Computed values

Calculations on gaseous Sb(SH) (name: (sulfanyl)antimony) with ωB97M-V//ωB97X-D3(BJ) (remark: not checked against measurements) yield a VIE of 7.92 eV, an adiabatic ionisation potential (AIP) of 7.86 eV, an E(neutral) − E(anion) with both at the neutral equilibrium geometry of 1.39 eV, an AEA of 1.45 eV and a vertical electron detachment energy of the anion of 1.47 eV.
With PBE0-D3(BJ)//ωB97X-D3(BJ), we obtain for gaseous Ru(NH3) (name: ammineruthenium) (remark: not checked against measurements; a ground state's spin is unsure) a VIE of 5.81 eV, an adiabatic ionisation potential (AIP) of 5.67 eV, an E(neutral) − E(anion) with both at the neutral equilibrium geometry of 0.43 eV and an electron affinity (adiabatic, anion in loosely held pieces) of 0.62 eV.